At the r2SCAN level, SrV3NSe4 (space group Amm2) shows a density of 4.92 g/cm³, an energy above competing phases of 266 meV/atom and a cohesive energy of 4.53 eV/atom. According to r²SCAN+rVV10, ScNbF7 (space group Imma) has a density of 3.11 g/cm³, an energy above competing phases of 51 meV/atom and a cohesive energy of 5.58 eV/atom. According to r²SCAN+rVV10, Ni2GaAlS5 (space group R3m) has a density of 3.83 g/cm³, an energy above competing phases of 16 meV/atom and a cohesive energy of 4.35 eV/atom. At the r2SCAN level, B6P (space group R-3m) shows a density of 2.61 g/cm³, an energy above competing phases of -187 meV/atom and a cohesive energy of 6.12 eV/atom. Experimentally, it has a density of 2.599 g/cm³ (boron carbide type, 300 K, pycnometric). At the r2SCAN level, LaCeAl2O6 (space group I-42m) shows a density of 6.58 g/cm³, an energy above competing phases of 3 meV/atom and a cohesive energy of 6.80 eV/atom. According to r2SCAN, GaHf3N5 (space group C2/m) has a density of 10.01 g/cm³, an energy above competing phases of 83 meV/atom and a cohesive energy of 6.62 eV/atom. According to r²SCAN+U, KBaMnFeVO5(PO4) (space group C2/m) has a density of 3.89 g/cm³ and an energy above competing phases of 56 meV/atom. According to r²SCAN+rVV10, PtWCl6 (space group Pmmm) has a density of 4.56 g/cm³, an energy above competing phases of 179 meV/atom and a cohesive energy of 3.60 eV/atom. According to r²SCAN+U+rVV10, CuFeO(OH)2F (space group P-1) has a density of 4.42 g/cm³ and an energy above competing phases of 34 meV/atom. At the r2SCAN level, KIrO4 (space group I41/a) shows a density of 4.81 g/cm³ and a cohesive energy of 4.15 eV/atom. According to r²SCAN+rVV10, Sc2SbTe3 (space group P4mm) has a density of 5.95 g/cm³, an energy above competing phases of 234 meV/atom, a cohesive energy of 4.09 eV/atom and a states at Fermi level of 0.37 per eV per atom. According to r²SCAN+U+rVV10, Cr2GeO5 (space group P-1) has a density of 5.44 g/cm³ and an energy above competing phases of 34 meV/atom.